[ωB97X-D3(BJ)] the gas-phase oxidative addition Ru(Me-amd)2(CO) + N2H4 → Ru(Me-amd)2(NH2)2(CO), Me-amd: N,N'-dimethylacetamidinate: Hirshfeld charge on the Ru in the first reactant = 0.47 e, N-N distance (reacting bond in the second reactant) = 1.42 Å, N-N Mayer bond order (reacting bond in the second reactant) = 1.08, Hirshfeld charge on the N at the reaction site in the second reactant = -0.23 e
[ωB97X-D3(BJ)] gas-phase oxidative addition Ru(acac)2(CO) + HI → RuH(acac)2I(CO), acac: acetylacetonate: Hirshfeld charge on the Ru in the first reactant = 0.49 e, I-H distance (reacting bond in the second reactant) = 1.61 Å, I-H Mayer bond order (reacting bond in the second reactant) = 0.99, Hirshfeld charge on the I in the second reactant = -0.06 e
[ωB97X-D3(BJ)] gas-phase reaction Ru(C2H5)Cp(CO) + Si(NH2)(OSiH3)3 → RuH(NHSi(OSiH3)3)(C2H5)Cp(CO), second reactant: a molecular model of an amino group on oxide; surface modeled: silicon oxynitride: Hirshfeld charge on the Ru in the first reactant = 0.29 e, H-N distance (reacting bond in the second reactant) = 1.01 Å, H-N Mayer bond order (reacting bond in the second reactant) = 0.93